First-principles data

## ThUCu2Ga6 (P4mm)
PBE results
maximum local moment m_max: 2.39 μ_B
magnetic polarization J: 0.18 T
modulus of the electron spin polarization P(EF): 61 %
energy of the lowest non-ferromagnetic order relative to the ferromagnetic state: 4 meV per magnetic atom

## Gd3AgGa5 (P-62m)
r2SCAN results
net magnetization: 0.00 Bohr magnetons per atom

## rubidium tellurite (Rb2TeO3) (C2/m)
an optimally tuned hybrid (PBE-based, with a spin-orbit correction) results
min. direct gap minus Eg (optimally tuned hybrid DFT): 0.16 eV

## EuIrGa (Pnma)
r2SCAN results
compression modulus: 103 GPa